Computed values

At the r2SCAN+rVV10 level, a Co atom (bonded to H and 2 C, and to 2 Si and Ti of the surface) of intact adsorbed CoCp2 on bare C54-TiSi2(001) (coverage 0.64 per nm²) (remark: the thin slab distorts; the surface is metastable, as it has a lower form; partly dissociated, with a bond stretched by over 18%) shows a vertical distance above the highest heavy atom of the adsorbate-free surface of 1.5 angstrom.
According to r2SCAN+rVV10, a Hf atom (in CHCl2HfO2; bonded to 2 O and 2 Cl, and to 2 O of the surface) of the adsorbed product of the step O-HfCl3* + HCOOH → O-HfCl2(O2CH)* + HCl (earlier: HfCl4 binds at O-H and loses Cl as HCl) on SiO2(101) (α-cristobalite, single SiOH: 4.9 nm⁻²) (adsorbate coverage of 0.61 per nm²) (remark: the product may have lower forms) has a vertical distance above the highest heavy atom of the adsorbate-free surface of 1.3 angstrom.
At the r2SCAN+rVV10 level, a Cl atom (in C3H7Cl2Si; bonded to Si, and to Zr of the surface; Cl-Si 2.25 Å, Cl-surface Zr 2.73 Å) of reacted Si(nPr)Cl3 (split into C3H7Cl2Si (on O and Zr) and Cl (on Zr)) on hydroxylated monoclinic ZrO2(-111) surface (4.5 bridging OH/nm²) (adsorbate coverage of 0.75 per nm²) (remark: other products may be lower) shows a vertical distance above the highest heavy atom of the adsorbate-free surface of 1.1 angstrom.
At the r2SCAN+rVV10 level, an F atom (in C4HF6; bonded to C; F-C 1.34 Å; one of 4 alike) of reacted hexafluorobutadiene (turned into C4HF6 (with H from the slab, on Ru)) on Ru(0001), with a full layer of H in fcc hollows (coverage 0.99 per nm²) (remark: other products may be lower) shows a vertical distance above the highest heavy atom of the adsorbate-free surface of 3.2 angstrom.
At the r2SCAN+rVV10 level, an F atom (in F5W; bonded to W; F-W 1.84 Å) of the adsorbed product of the step O-H* + WF6 → O-WF5* + HF on hydroxylated m-HfO2(-111) slab with 2.3 singly coordinated and 2.3 bridge-bonded OH groups per nm² of surface (adsorbate coverage of 0.76 per nm²) (remark: the product may have lower forms) shows a vertical distance above the highest heavy atom of the adsorbate-free surface of 2.1 angstrom.
At the r2SCAN+rVV10 level, an O atom (bonded to C, and to Ta of the surface; O-C 1.28 Å, O-surface Ta 2.10 Å; one of 2 alike) of intact adsorbed Mo(CO)6 on bare cubic TaN(100), distorted (coverage 0.65 per nm²) (remark: the thin slab distorts; the surface is metastable, as it has a lower form) shows a vertical distance above the highest heavy atom of the adsorbate-free surface of 1.5 angstrom.
At the r2SCAN+rVV10 level, a Ta atom (in Cl4Ta; bonded to 4 Cl, and to 2 Ru and 2 Al of the surface) of reacted TaCl5 (split into Cl4Ta (on Al and Ru) and Cl (on Al and Ru)) on bare RuAl(110) surface (adsorbate coverage of 1.00 per nm²) (remark: other products may be lower) shows a vertical distance above the highest heavy atom of the adsorbate-free surface of 2.3 angstrom.
According to r2SCAN+rVV10, an F atom (bonded to Mo; F-Mo 1.83 Å; one of 3 alike) of intact adsorbed MoF6 on clean α-Al2O3(0001) (adsorbate coverage of 0.73 per nm²) (remark: partly dissociated, with a bond stretched by over 18%; at best metastable, as a reacted form is lower; a bond of the surface opens) has a vertical distance above the highest heavy atom of the adsorbate-free surface of 2.9 angstrom.
At the r2SCAN+rVV10 level, an O atom (bonded to C, and to Si of the surface; O-C 1.26 Å, O-surface Si 1.81 Å) of intact adsorbed Mo(CO)6 on bare NiSi (010) substrate (Pnma axes, b < a, c) (adsorbate coverage of 0.89 per nm²) (remark: the thin slab distorts; the surface is metastable, as it has a lower form; at best metastable, as a reacted form is lower; a bond of the surface opens) shows a vertical distance above the highest heavy atom of the adsorbate-free surface of 1.5 angstrom.
According to r2SCAN+rVV10, an F atom (bonded to Si of the surface; F-surface Si 1.60 Å) of reacted F2 (split into 2 × F (on Si)) on Cl-terminated Si(100)-(2×1) (one Cl per dimer atom) (adsorbate coverage of 0.85 per nm²) (remark: other products may be lower) has a vertical distance above the highest heavy atom of the adsorbate-free surface of -0.2 angstrom.
According to r2SCAN+rVV10, a Mo atom (bonded to 2 O and 2 Cl, and to 2 W of the surface) of intact adsorbed MoO2Cl2 on bare W(110) (coverage 0.88 per nm²) (remark: partly dissociated, with a bond stretched by over 18%; at best metastable, as a reacted form is lower) has a vertical distance above the highest heavy atom of the adsorbate-free surface of 2.0 angstrom.
At the r2SCAN+rVV10 level, a C atom (in C5MoO5; bonded to O and Mo; C-O 1.13 Å, C-Mo 2.08 Å) of reacted Mo(CO)6 (split into C5MoO5 (on Ir and O) and CO (on Ir)) on Ir(111) surface with a 1/4 ML (2×2) oxygen overlayer in fcc hollow sites (adsorbate coverage of 0.98 per nm²) (remark: other products may be lower) shows a vertical distance above the highest heavy atom of the adsorbate-free surface of 3.3 angstrom.
According to r2SCAN+rVV10, an F atom (in C4F6; bonded to C; F-C 1.35 Å; one of 2 alike) of reacted octafluorocyclobutane (split into C4F6 (on Ti) and 2 × F (on Ti)) on bare TiN(100) surface (adsorbate coverage of 0.86 per nm²) (remark: other products may be lower) has a vertical distance above the highest heavy atom of the adsorbate-free surface of 4.2 angstrom.
At the r2SCAN+rVV10 level, an O atom (in C4MoO4; bonded to C; O-C 1.17 Å) of reacted Mo(CO)6 (split into C4MoO4 (on Rh) and 2 × CO (on Rh)) on bare Rh(111) (coverage 1.01 per nm²) (remark: other products may be lower) shows a vertical distance above the highest heavy atom of the adsorbate-free surface of 2.7 angstrom.